HfZr2Se3S3 (P1) by HSE06+D3(BJ) -> volume 22.6 Å³/atom
BaMgAu2Ga2 (P-3m1) by DFT (r2SCAN) (remark: doubtful) -> resistivity from phonons at 300 K (along c) 604.7 μΩ cm
SbAsO4 (No. 88) by DFT-PBEsol -> energy of formation -1.25 eV/atom
CsMg4PAs2 (P4/mmm) by DD-PBE0 -> theoretical smallest direct gap 2.196 eV
sodium strontium phosphide (NaSrP) (No. 216) by DFT (r2SCAN) -> lattice constant a 7.035 Å, density 2.701 g/cm³, mean distance to the nearest neighbour 3.046 Å
BaZrP2 (R-3m) by vdW-DF-C09 -> density of states within about 0.2 eV of the Fermi level 0.193 states/eV per atom, mean Fermi velocity 5.527 10⁵ m/s
rubidium sodium titanium telluride (Rb2Na2TiTe4) (No. 21) by hybrid DFT (HSE06) -> volume 42.6 Å³/atom
Cu2InScSe3S (No. 1) by DFT-PBEsol -> volume 22.9 Å³/atom
Rb4SSe (P4/mmm), -0.5% biaxial strain in the (001) plane by DFT (r2SCAN) -> theoretical smallest direct gap 2.271 eV
intermetallic SrPdGa3 (No. 107) by r2SCAN-L -> energy of formation -0.59 eV/atom
barium zinc oxide (Ba2ZnO3) (No. 71) by DFT (LDA) (remark: doubtful: it includes the strain energy of another functional's geometry) -> energy of formation -2.42 eV/atom
tantalum antimonide (Ta3Sb2) (No. 166) by r2SCAN+SOC -> density of states within about 0.2 eV of the Fermi level 0.470 states/eV per atom
ordered Ti0.5Hf0.5Ir (No. 123) by MS1 -> density of states within about 0.2 eV of the Fermi level 0.585 states/eV per atom, mean Fermi velocity 3.958 10⁵ m/s
BaPdZn2Si (I4mm) by DFT (r2SCAN) -> density of states within about 0.2 eV of the Fermi level 0.432 states/eV per atom
Be2Zn5S4Se3 (No. 160) by DFT (r2SCAN) -> hole mass (harmonic mean over directions) 0.453 m_e
AuGeAs2 (No. 12), biaxially strained by -0.75% in the (010) plane by hybrid DFT (HSE06) -> volume 20.0 Å³/atom
barium cadmium selenide (BaCdSe2) (No. 194) by hybrid DFT (HSE06) -> theoretical smallest direct gap 1.923 eV
In3Ga3Se2STe3 (P1) by DFT (r2SCAN) -> hole mass (harmonic mean over directions) 0.288 m_e
intermetallic Mg2TiZn6 (No. 191) by DFT-PBEsol -> energy of formation -0.13 eV/atom
Al4AsP3 (Pmm2) by DFT-PBEsol -> mean electron mass 0.30 m_e
Ca2HgNSb (P4/mmm) by hybrid DFT (HSE06) -> lowest optical phonon at the zone centre (negative if imaginary) 33.55 cm⁻¹
Ba2SrZnS4 (P2/m) by DFT-PBEsol -> lowest optical phonon at the zone centre (negative if imaginary) -93.32 cm⁻¹, mean electronic relative permittivity 6.197, long-wavelength refractive index (mean over directions) 2.490
AlB2N3 (Imm2), at 5 GPa by hybrid DFT (HSE06) -> theoretical smallest direct gap 4.822 eV
Ga2TaAsO8 (No. 65) by DSH+SOC -> theoretical band gap 4.10 eV